First-principles data

r²SCAN predicts that Ru substituting for Ti at the coincidence interface of C54 TiSi2(001) with Ti-terminated TiN(111) (one solute atom in 1.38 nm², cells matched 7:19 at the surfaces, in-plane twist 4.2°, TiN strains -3.1% and -3.6%, abc setting ordered shortest to longest) (remark: not checked against measurements; an idealized interface, with no sites tried inside the TiN; may not be fully relaxed; the host has moments that may be an artifact; the interface was relaxed in a higher electronic state; the conductor would break within itself first) has a free-surface segregation energy from a substitutional site in bulk TiSi2 (negative if bound) (solute on the TiSi2 fracture surface) of -1.03 eV.